Crystal  Case  Functional  Remark  E_vac − E_F [eV]
HfSnS₂Se₂  two-dimensional (2D) nanosheet  LDA  -  6.02
NbMoS₄  two-dimensional (2D) nanosheet  BLYP  -  5.77
VSnS4  sheet  PBE  -  6.01
SnIn₂Se₂Te₂  two-dimensional (2D) nanosheet  r²SCAN  doubtful  5.17
NbSeS  sheet  PBEsol  doubtful  5.68
NbWTe₄  two-dimensional (2D) nanosheet  r2SCAN+rVV10  -  5.11
CuC2N2S2  sheet  AM05  -  5.72
VS2  sheet, on the lattice of WS2  LDA  doubtful  6.25
NbWS4  sheet, on the lattice of NbWSe4  PBE  -  6.03
Sn2Se3Te  sheet, on the lattice of W2Se3Te  rSCAN  doubtful  5.25
GeSSe  sheet  LDA  -  5.84
FeCrO₄  two-dimensional (2D) nanosheet  PBE+U  doubtful  7.55
SnTaS2Te2  sheet  r²SCAN  -  4.98
CrSSe  two-dimensional (2D) nanosheet, on the lattice of VSSe  PBEsol  doubtful  5.17
CuGaSeTe  two-dimensional (2D) nanosheet  rSCAN  doubtful  5.41
TiTe₂  two-dimensional (2D) nanosheet  RPBE  -  4.80